Simulation summary

vdW-DF run on Sr2Au2Zn3Si3 (space group C2) (remark: doubtful: the cell and its end members may not have kept one structure) finished: energy of mixing from SrAuZn3 and SrAuSi3 in the I4mm structure = 18.82 meV/atom